DFT results

Formula, Symmetry, System, Theory, Remark, Result, lab value
NbTaAsP, Pc, -, DFT-PBE, -, V/N 16.8 Å³ per atom, -
NaLiAsPN4, I-4, -, revPBE, doubtful: it includes the strain energy of another functional's geometry, enthalpy of formation -0.26 eV/atom, -
w-boron nitride, P6_3mc, -, RPBE, -, calculated energy band gap 5.45 eV, "BN (hexagonal, P63/mmc): band gap 5.9 eV"
As2Si3O9, P6_3/m, "neutral vacancy on the O sublattice (next to 1 As and 1 Si), 28-atom cell, from the pure elements", MACE-MPA-0+D3(BJ) (machine-learned potential), -, formation enthalpy 4.65 eV, -
Nb2O5, -, "neutral Nb vacancy (5-fold site) in a sheet, 28-atom cell, O-rich", DFT-PBEsol, -, formation enthalpy 4.63 eV, -
Bi3SbSeTe5, P1, "substitutional Ti on the Bi site (next to 1 Se and 5 Te), 1 in 9", PBE+D3(BJ), "doubtful: the moment doesn't fit the electron count, so bands are partly filled on this k-mesh", net spin magnetic moment per cell 0.833 Bohr magnetons; max. atomic spin moment ms 0.631 Bohr magnetons, -
Sn3CuAu2, P-3m1, -, DFT-PBEsol, -, enthalpy of formation -0.18 eV/atom, -
Zr4CN3, R-3m, -, DFT-PBE, -, lattice parameter a 3.275 angstrom; cell parameter along the c axis 32.08 angstrom, -
(11-20)-oriented AlB2-type Ga2Ca surface, -, 8.6 Å film, PET-OMAD-S (machine-learned potential), -, surface energy σ 0.98 J m⁻², -
HgZnS2, P3m1, "(11-20) surface, 5.9 Å film", HSE06@PBE, -, IP 6.65 eV, -
MoSiC2, P63mc, "neutral Mo vacancy, 32-atom cell", DFT-PBEsol, -, "near-Fermi-level density of states (DOS, window half-width ≈ 0.4 eV) 0.372 states/eV per atom", -
MoN (molybdenum mononitride), P6_3/mmc, "substitutional C on the N site, 1 in 16", WC, doubtful: it includes the strain energy of another functional's geometry, substitutional energy 0.93 eV, -